* oxygen vacancy (V_O) close to the interface between amorphous SiO₂ and amorphous InGaZnO₄ (model 2), 3.2 Å into the amorphous InGaZnO4 from interface 1, total charge +1, reaction: H in the O vacancy → the vacancy + H on a nearby anion: HISS + transition-state theory with a kT/h prefactor (remark: one path at one site in one model; an end point may not be fully relaxed; not checked against measurements) base-10 logarithm of the zero-point-corrected forward rate in s⁻¹ at 125 °C -5.3, base-10 logarithm of the zero-point-corrected forward rate in s⁻¹ at 400 °C 2.4, log10(k_rev/s⁻¹) with zero-point energy correction at 125 °C 8.6, log10(k_rev/s⁻¹) with zero-point energy correction at 400 °C 10.6
* a Si dangling bond (backed by three O) near the interface of SiO2 on the polar faces of 4H-SiC, 4.6 Å into the amorphous SiO2 from interface 1, the Si face, (0001), of 4H-SiC against SiO2, total charge 0, reaction: Si• + HCl → Si-Cl + H: HISS + transition-state theory with a kT/h prefactor (remark: one path at one site in one model; a higher saddle may be missing; not checked against measurements) base-10 logarithm of the zero-point-corrected forward rate in s⁻¹ at 125 °C 8.6, base-10 logarithm of the zero-point-corrected forward rate in s⁻¹ at 400 °C 10.6, log10(k_rev/s⁻¹) with zero-point energy correction at 125 °C 3.2, log10(k_rev/s⁻¹) with zero-point energy correction at 400 °C 7.4
* a Si dangling bond (backed by three Si) near the interface of HfO2/SiO2 on Si(001), 0.6 Å into the Si from interface 4, the lower (001) face of Si against SiO2, total charge 0, reaction: Si• + H2O → Si-OH + H: RPBE + transition-state theory with a kT/h prefactor (remark: one path at one site in one model; the released atom ends up bonded, not free; not checked against measurements) base-10 logarithm of the zero-point-corrected forward rate in s⁻¹ at 125 °C 2.1, base-10 logarithm of the zero-point-corrected forward rate in s⁻¹ at 400 °C 6.7, log10(k_rev/s⁻¹) with zero-point energy correction at 125 °C 4.8, log10(k_rev/s⁻¹) with zero-point energy correction at 400 °C 8.4
* near-interface V_N, Si₃N₄ on the polar faces of GaN, 5.3 Å into the amorphous Si3N4 from interface 2, the N face, (000-1), of GaN against Si3N4, total charge +2, reaction: H in the N vacancy → the vacancy + H on a nearby anion: r2SCAN + transition-state theory with a kT/h prefactor (remark: one path at one site in one model; a route with other bond changes is lower; not checked against measurements) base-10 logarithm of the zero-point-corrected forward rate in s⁻¹ at 125 °C -16.1, base-10 logarithm of the zero-point-corrected forward rate in s⁻¹ at 400 °C -4.0, log10(k_rev/s⁻¹) with zero-point energy correction at 125 °C -8.8, log10(k_rev/s⁻¹) with zero-point energy correction at 400 °C 0.3
* O_3≡Si• defect near the SiO₂/Si(001) interface (model 3), 3.6 Å into the amorphous SiO2 from interface 2, total charge 0, reaction: Si-H + H′2 → Si-H′ + HH′: HSE06 + transition-state theory with a kT/h prefactor (remark: one path at one site in one model; this method missed its lab check) base-10 logarithm of the zero-point-corrected forward rate in s⁻¹ at 125 °C -16.5, base-10 logarithm of the zero-point-corrected forward rate in s⁻¹ at 400 °C -4.3, log10(k_rev/s⁻¹) with zero-point energy correction at 125 °C -22.0, log10(k_rev/s⁻¹) with zero-point energy correction at 400 °C -7.5
* undercoordinated Ge atom (three bonds to Si, one dangling bond) near the boundary between SiO₂ and the (001) surface of relaxed Si₀.₇₅Ge₀.₂₅, 0.5 Å into the Si0.75Ge0.25 from interface 2, total charge 0, reaction: Ge• + H2 → Ge-H + H: LC-ωPBE + transition-state theory with a kT/h prefactor (remark: one path at one site in one model; the released atom ends up bonded, not free; the reactants have a lower arrangement; the same calculation in HSE06 missed its lab check) base-10 logarithm of the zero-point-corrected forward rate in s⁻¹ at 125 °C 7.5, base-10 logarithm of the zero-point-corrected forward rate in s⁻¹ at 400 °C 10.0